Calculated properties

Al<sub>3</sub>Ir<sub>2</sub>Fe [P4/mmm]; r2SCAN; magnetic moment per atom: 0.02 μB per atom
YLu<sub>7</sub>O<sub>12</sub> [I2<sub>1</sub>2<sub>1</sub>2<sub>1</sub>]; HSE06; calculated minimum vertical gap between the valence and conduction bands: 5.36 eV; calculated E<sub>gap</sub> with SO coupling: 5.33 eV; calculated direct gap E<sub>g</sub>,dir with spin-orbit coupling included: 5.33 eV
Cu<sub>3</sub>Ta<sub>3</sub>N [Fd-3m]; r2SCAN; n(Ta 5d) per atom summed over filled states: 3.9; Ta 5d-band center vs. E<sub>F</sub> (occupied states): -2.83 eV; n(Cu 3d) per atom summed over filled states: 9.7; Cu 3d-band center vs. E<sub>F</sub> (occupied states): -3.24 eV; n(N 2p) per atom summed over filled states: 4.0; N 2p-band center vs. E<sub>F</sub> (occupied states): -6.90 eV
Au<sub>5</sub>AgGe [P4/mmm]; HSE06; calculated bandgap: 0.00 eV
Ca2SnO2S2 [C2/m]; r2SCAN; stiffness coefficient c<sub>46</sub>: 10.2 GPa
Cu4MnCl6F [F-43m]; HSE06; size of the largest magnetic moment inside any manganese atomic sphere: 4.39 Bohr magnetons; size of the largest magnetic moment inside any copper atomic sphere: 0.15 Bohr magnetons
Ga<sub>3</sub>RhRu<sub>2</sub>Zr<sub>3</sub> [P-62m], Ru-99 Mossbauer data; r2SCAN; Ru isomer shift relative to Ru metal: 0.01 mm/s; Ru quadrupole coupling constant: 0.75 mm/s; V<sub>zz</sub>(Ru): 9.69 ×10²¹ V/m²; EFG asymmetry (Ru): 0.00
PtPd<sub>3</sub>Mo<sub>2</sub> [Pmm2]; r2SCAN; bulk elastic modulus: 254 GPa